DFT results

Task: estimate the MACE-MPA-0 (machine-learned potential) result for Ca3ZnO4 (space group Cmmm).
Answer: B_0 111 GPa

Task: estimate the r²SCAN result for HfWPt4 (space group Pmmm).
Answer: B_0 261 GPa

Task: estimate the HSE result for Mg2RuGa3 (space group R-3m).
Answer: B_0 103 GPa

Task: estimate the GGA-PBEsol result for SrRuIrSi2 (space group I-4m2).
Answer: B_0 111 GPa

Task: estimate the HSE result for ScCo2BSi (space group I4mm).
Answer: B_0 192 GPa

Task: estimate the GGA-PBEsol result for Ag4ZnCuAl2 (space group Cmmm).
Answer: B_0 122 GPa

Task: estimate the PET-OMAD-S (machine-learned potential) result for Ge3Al5 (space group Cmmm).
Answer: B_0 71 GPa

Task: estimate the GGA-PBEsol result for Sn8S3Se4Te (space group R3m).
Answer: B_0 56 GPa